CdSnZn<sub>2</sub>O<sub>4</sub> in Pm, #6, neutral point defect Zn<sub>Sn</sub>, 32-atom cell, from the pure elements by r2SCAN+D3(BJ)-ATM (remark: doubtful: a label or description may not fit the structure that was computed) → formation enthalpy 0.61 eV
RuIr<sub>6</sub>Ni in P4/mmm, #123, neutral point defect V<sub>Ir</sub> (next to 8 Ir and 4 Ni), 32-atom cell, from the pure elements by GGA-PBEsol (remark: doubtful) → formation enthalpy 2.51 eV
FePt3Ni8 in P2/m, neutral Fe-on-Pt antisite (next to 2 Fe and 10 Ni), 24-atom cell, from the pure elements by GGA-PBEsol → formation enthalpy 0.36 eV
Pb<sub>5</sub>STe<sub>4</sub> in C2/m, #12, neutral point defect Cu<sub>i</sub>, 30-atom cell, from the pure elements by HSE06 hybrid DFT (remark: doubtful: it includes the strain energy of another functional's geometry) → formation enthalpy 0.90 eV
KTl<sub>2</sub>TaSe<sub>4</sub> in I-42m, #121, neutral point defect Tl<sub>Ta</sub>, 32-atom cell, from the pure elements by GGA-PBEsol → formation enthalpy 3.52 eV
LaPdZnGe2 in I-4m2, neutral Zn-on-Pd antisite, 25-atom cell, from the pure elements by GGA-PBEsol → formation enthalpy 1.20 eV
ScAlN<sub>2</sub> in P2/m, #10, neutral point defect V<sub>Al</sub> (site 1 of 2), 48-atom cell, from the pure elements by r2SCAN meta-GGA → formation enthalpy 7.78 eV
ZrAu6Ag in C2/m, neutral Au vacancy (next to 1 Ag, 8 Au and 3 Zr), 32-atom cell, from the pure elements by GGA-PBEsol → formation enthalpy 1.16 eV
La<sub>2</sub>Cu<sub>3</sub>Ga<sub>4</sub>Al in P-4m2, #115, neutral point defect V<sub>Ga</sub> (site 2 of 3), 30-atom cell, from the pure elements by HSE06 hybrid DFT (remark: doubtful: it includes the strain energy of another functional's geometry) → formation enthalpy 1.96 eV
BaMgIn3 in I4mm, neutral In vacancy (5-fold site), 25-atom cell, from the pure elements by PET-OMat-S (machine-learned potential) → formation enthalpy 1.02 eV
spinel MgSc<sub>2</sub>Se<sub>4</sub> in Fd-3m, #227, neutral point defect V<sub>Sc</sub>, 28-atom cell, from the pure elements by rSCAN (remark: doubtful: it includes the strain energy of another functional's geometry) → formation enthalpy 7.51 eV
TiSn4S10 in P-3m1, neutral Ti interstitial, 45-atom cell, from the pure elements by rVV10 → formation enthalpy -1.82 eV